Y4Sc3S8 (I4/mmm) by r2SCAN → volumetric mass density 3.92 g/cc, energy relative to the most stable decomposition products 26 meV per atom, atomization energy per atom 5.73 eV/atom, electronic DOS g(EF) 0.39 per eV per atom
NdCuO3 (Pbcm) by r2SCAN → volumetric mass density 6.40 g/cc, energy relative to the most stable decomposition products 8 meV per atom